Mg2Fe3Sb [R-3m, no. 166] by r²SCAN → log moment slope with log volume 0.64, hydrostatic bulk modulus 92.1 GPa